Calculated properties

RuOF<sub>4</sub>* → RuOF<sub>3</sub>* + F* on Ru(0001) precovered with 23.6 B/nm², in-plane cell area 1.02 nm² | rev-vdW-DF2 (remark: the layer has a lower arrangement that the search missed; the search may have missed a lower arrangement of the layer) | length of the breaking Ru-F bond in the transition state 2.49 angstrom | imaginary frequency of the transition state (magnitude, rigid slab) 39 cm-1 | Bader charge on the adsorbate in the transition state (net) -2.52 e | ZPVE correction to the forward barrier height 0.00 eV